Calculated properties

formula; symmetry; functional; volume per atom [Å3/atom]
CuAuInAlTe4; I-4, No. 82; PET-OMat-S (machine-learned potential); 31